Within rev-vdW-DF2//r2SCAN+rVV10, a rearranged form of α-cristobalite SiO2(101) with NH2, after adsorbing 3.7 HF per nm² (1.63 nm² cell) (remark: the surface is metastable, as it has a lower form) is found to have a modification-induced vacuum level shift, measured against the potential deep inside the slab of 0.38 eV.

An O atom (bonded to 2 In and 2 Zn; 3.24 Å from the defect) at interstitial H (charge -1; as a hydroxyl; nearest metals Ga at 2.3 Å, Zn at 2.4 Å, Zn at 2.5 Å, Zn at 2.6 Å and In at 2.6 Å) in a-InGaZnO<sub>4</sub> (cooling rate 3 K/ps) was studied in LAK on r2SCAN geometries (remark: such values missed their lab check; a learned potential made the glass; it may ionize in a larger cell; metals trap two of the electrons, and in HSE06 such forms are almost never as stable as charge +1), where its ¹⁷O C_Q equals 1.96 MHz.

One NO molecule in non-crystalline SiO<sub>2</sub> with 1 mol of OH per 6 mol of Si (simulation cell Si<sub>36</sub>O<sub>75</sub>H<sub>6</sub>) (energetically preferred site in one glass model, centered 3.14 Å from the nearest atom of the unperturbed network, closest approach N–H at 2.10 Å, guest at rest) was studied in r2SCAN+rVV10 (remark: the glass is a bond-switching model; the search can miss sites where the gas takes an electron or reacts), where its harmonic wavenumber ν̃ of the highest-frequency guest mode in a rigid glass matrix equals 2000 cm-1, its rigid-host harmonic frequency ω of guest mode 2 (in descending order of frequency) equals 160 cm-1, its 3rd largest harmonic wavenumber of the guest species with the host immobilized equals 120 cm-1, its rigid-host harmonic frequency ω of guest mode 4 (in descending order of frequency) equals 70 cm-1, its rigid-host harmonic frequency ω of guest mode 5 (in descending order of frequency) equals 60 cm-1 and its rigid-host harmonic frequency ω of guest mode 6 (in descending order of frequency) equals 50 cm-1.

Within rev-vdW-DF2, an ordered monolayer of the alkyne C12H5F17 (R-C≡CH → RCC* + ½ H2, R = 1H,1H,2H,2H-perfluorodecyl) on bare Ru(0001) surface (molecular coverage 2.27 nm⁻², 1 per periodic cell) (remark: not checked against measurements) is found to have a per-molecule reaction energy ΔE<sub>r</sub> (from the uncoated surface and gaseous reactant, ΔE<sub>r</sub> < 0 favorable) of -3.19 eV, a reaction energy per unit area relative to the uncoated surface and gas-phase molecules (negative = favorable) of -7.2 eV/nm² and a bare-surface work function Φ<sub>0</sub> of 5.34 eV.

An O atom (bonded to 1 In and 2 Ga at 1.87 to 2.15 Å) in amorphous In-Ga-Zn oxide (In:Ga:Zn = 1:4:1) (defect-free, quenched sample 5) was studied in LAK on r2SCAN geometries (remark: such values missed their lab check; a learned potential made the glass), where its ¹⁷O C_Q equals 3.05 MHz.

the aqueous-phase reaction CH<sub>3</sub>C(O)OOH + Si(OH)<sub>3</sub>(Si(GeH<sub>3</sub>)<sub>3</sub>) -> CH<sub>3</sub>COOH + Si(OH)<sub>3</sub>(OSi(GeH<sub>3</sub>)<sub>3</sub>) (undissociated species, c = 1 mol/L, pure H2O as implicit solvent only) was studied in ωB97M-V/C-PCM//B3LYP-D4 (remark: checked against only a few measurements), where its Δ<sub>r</sub>G(25 °C) equals -515.6 kJ/mol.

Within HSE, H_i near the a-Y<sub>2</sub>O<sub>3</sub>/a-SiO<sub>2</sub> interface (distance to interface 1 = 1.3 Å, in a-SiO<sub>2</sub>, CN(O) = 1 at q = +1, CN(Si) = 1 at q = -1) (remark: one site in one model; a metastable level; includes a wider rearrangement of the stack; not converged with the cell's size; this method missed its lab check) is found to have a defect level (0/-1) above E<sub>V</sub> of a-Y<sub>2</sub>O<sub>3</sub> of 0.76 eV, an E<sub>CBM</sub>(a-Y<sub>2</sub>O<sub>3</sub>) − ε(0/-1) of 4.39 eV, a defect level (0/-1) above E<sub>V</sub> of a-SiO<sub>2</sub> of 2.18 eV and an E<sub>CBM</sub>(a-SiO<sub>2</sub>) − ε(0/-1) of 5.29 eV.

an O vacancy near the interface of HfO2 on GaN(0001) (3.3 Å into the amorphous HfO2 from interface 1, the Ga face, (0001), of GaN against HfO2, at a site bonded to 4 Hf) was studied in HSE (remark: one site in one model; this method missed its lab check), where its isotropic Hf-177 hyperfine coupling constant of the atom with the largest spin density, charge state -1 equals 199.9 MHz.